First-principles data

[r2SCAN] CdHg5S2Se4 (P1), +1% biaxial strain in the (001) plane: minimum optical phonon frequency ω_min at the Γ point (imaginary modes negative) = 19.59 cm⁻¹
[PBEsol] Rb2KTcO4 (No. 82), at 5 GPa: minimum optical phonon frequency ω_min at the Γ point (imaginary modes negative) = 80.65 cm⁻¹
[PBEsol] ScSbS2 (No. 1), on the lattice of ScBiS2: minimum optical phonon frequency ω_min at the Γ point (imaginary modes negative) = 48.67 cm⁻¹
[PBEsol] GaAl6As5Sb2 (No. 160): minimum optical phonon frequency ω_min at the Γ point (imaginary modes negative) = 33.47 cm⁻¹, isotropic average of the lattice thermal conductivity tensor at 300 K = 23.49 W/m·K, phonon thermal conductivity κph in the plane normal to c at 300 K = 27.99 W/m·K, κL along the c axis at 300 K = 14.50 W/m·K, average lattice thermal conductivity of the isotopically pure crystal at 300 K = 23.74 W/m·K
[HSE06+D3] 3R-GaSe, +0.8% uniaxial strain along [11-20]: minimum optical phonon frequency ω_min at the Γ point (imaginary modes negative) = 58.39 cm⁻¹
[r2SCAN] ZnHfO3 (R3c), +1.5% uniaxial strain along [1-100], other dimensions held: minimum optical phonon frequency ω_min at the Γ point (imaginary modes negative) = 69.24 cm⁻¹, relative permittivity εr (electronic contribution, averaged over directions) = 4.398, zero-frequency electronic refractive index (directional average) = 2.097
[HSE06] γ′-TaCo3, +1.6% biaxial strain in the (111) plane: minimum optical phonon frequency ω_min at the Γ point (imaginary modes negative) = 166.8 cm⁻¹
[HSE06] Ti2ZnSi (No. 123): minimum optical phonon frequency ω_min at the Γ point (imaginary modes negative) = 132.2 cm⁻¹
[r2SCAN] AuBiS2 (No. 166), +0.75% biaxial strain in the (0001) plane: minimum optical phonon frequency ω_min at the Γ point (imaginary modes negative) = 39.33 cm⁻¹, relative permittivity εr (electronic contribution, averaged over directions) = 8.664, zero-frequency electronic refractive index (directional average) = 2.943
[vdW-DF3-opt2] BaSr2Mg (No. 225): minimum optical phonon frequency ω_min at the Γ point (imaginary modes negative) = 80.80 cm⁻¹
[LDA] CrGe2 (I4/mmm), on the lattice of CrSi2: minimum optical phonon frequency ω_min at the Γ point (imaginary modes negative) = 245.7 cm⁻¹
[PET-OMat-S (machine-learned potential)] Y2Ir3Ga (No. 166): minimum optical phonon frequency ω_min at the Γ point (imaginary modes negative) = 55.16 cm⁻¹
[PBEsol] LiThNTe (No. 166): minimum optical phonon frequency ω_min at the Γ point (imaginary modes negative) = 67.87 cm⁻¹
[r2SCAN] double perovskite Ba2ScNbO6: minimum optical phonon frequency ω_min at the Γ point (imaginary modes negative) = 109.0 cm⁻¹
[PBEsol] YScInN3 (No. 156), -0.75% biaxial strain in the (10-10) plane: minimum optical phonon frequency ω_min at the Γ point (imaginary modes negative) = 106.1 cm⁻¹, isotropic average of the lattice thermal conductivity tensor at 300 K = 9.641 W/m·K, phonon thermal conductivity κph in the plane normal to c at 300 K = 10.91 W/m·K, κL along the c axis at 300 K = 7.109 W/m·K, average lattice thermal conductivity of the isotopically pure crystal at 300 K = 9.647 W/m·K
[HSE06] ScAgGa (P-6m2), -0.75% uniaxial strain along [1-100]: minimum optical phonon frequency ω_min at the Γ point (imaginary modes negative) = 93.10 cm⁻¹
[PBEsol] Mg2Ni3As (No. 166): minimum optical phonon frequency ω_min at the Γ point (imaginary modes negative) = 115.7 cm⁻¹
[r2SCAN] scheelite-type PbWO4 (No. 88), started as I41/a: minimum optical phonon frequency ω_min at the Γ point (imaginary modes negative) = 59.14 cm⁻¹, relative permittivity εr (electronic contribution, averaged over directions) = 4.566, zero-frequency electronic refractive index (directional average) = 2.137, Δn (ne − no) = -0.062 [experiment: electronic permittivity = 4.3 (single crystal, in the basal plane, 293 K, infrared reflectivity oscillator fit), refractive index = 2.269 (stolzite, at 589 nm), size of the birefringence = 0.08 (stolzite, at 589 nm)]
[PBEsol] Ag2MgSiO4 (No. 12): minimum optical phonon frequency ω_min at the Γ point (imaginary modes negative) = 86.86 cm⁻¹, relative permittivity εr (electronic contribution, averaged over directions) = 6.196, zero-frequency electronic refractive index (directional average) = 2.489
[PET-OMat-S (machine-learned potential)] MgCd3Se2Te2 (No. 35): minimum optical phonon frequency ω_min at the Γ point (imaginary modes negative) = 37.51 cm⁻¹, isotropic average of the lattice thermal conductivity tensor at 300 K = 3.915 W/m·K, average lattice thermal conductivity of the isotopically pure crystal at 300 K = 3.978 W/m·K
[MACE-MPA-0 (machine-learned potential)] Au2In2Sb (No. 164): minimum optical phonon frequency ω_min at the Γ point (imaginary modes negative) = 44.15 cm⁻¹
[PBEsol] KAlSbH (R3m), -2% biaxial strain in the (0001) plane: minimum optical phonon frequency ω_min at the Γ point (imaginary modes negative) = 88.67 cm⁻¹, relative permittivity εr (electronic contribution, averaged over directions) = 6.998, zero-frequency electronic refractive index (directional average) = 2.645, Δn (ne − no) = -0.664
[PBEsol] vacancy-ordered double perovskite Rb2SnCl6, -2% uniaxial strain along [001]: minimum optical phonon frequency ω_min at the Γ point (imaginary modes negative) = 12.56 cm⁻¹, relative permittivity εr (electronic contribution, averaged over directions) = 2.978, zero-frequency electronic refractive index (directional average) = 1.726, Δn (ne − no) = 0.001 [experiment: unstrained Rb2SnCl6 (Fm-3m): refractive index = 1.658 (at 589 nm)]
[rVV10] CdI2-type VI2, +1.5% uniaxial strain along [1-100]: minimum optical phonon frequency ω_min at the Γ point (imaginary modes negative) = 87.28 cm⁻¹
[HSEsol] Cu3AgCl4 (No. 121): minimum optical phonon frequency ω_min at the Γ point (imaginary modes negative) = 32.85 cm⁻¹
[HSE06] PdNi2AgCu2 (Cmmm) (remark: doubtful): minimum optical phonon frequency ω_min at the Γ point (imaginary modes negative) = -54.22 cm⁻¹
[LDA] B2CS (I-42d): minimum optical phonon frequency ω_min at the Γ point (imaginary modes negative) = 394.4 cm⁻¹
[r2SCAN+D4] Zn3PI3 (No. 6): minimum optical phonon frequency ω_min at the Γ point (imaginary modes negative) = 39.04 cm⁻¹, relative permittivity εr (electronic contribution, averaged over directions) = 5.443, zero-frequency electronic refractive index (directional average) = 2.333
[HSE06] In2Au4PBi (I4/mmm) (remark: doubtful: it relaxed to a cell whose proportions differ from the given one's by over 8%): minimum optical phonon frequency ω_min at the Γ point (imaginary modes negative) = -61.32 cm⁻¹
[Stillinger-Weber (force field)] Hg3S2Te (No. 119): minimum optical phonon frequency ω_min at the Γ point (imaginary modes negative) = 51.97 cm⁻¹
[MACE-MPA-0 (machine-learned potential)] hexagonal SrAl2O4 (No. 182), on the lattice of BaAl2O4: minimum optical phonon frequency ω_min at the Γ point (imaginary modes negative) = -99.70 cm⁻¹
[PBEsol] KRbTl2O2 (Cm), -1.6% biaxial strain in the (010) plane: minimum optical phonon frequency ω_min at the Γ point (imaginary modes negative) = 51.21 cm⁻¹, relative permittivity εr (electronic contribution, averaged over directions) = 5.184, zero-frequency electronic refractive index (directional average) = 2.277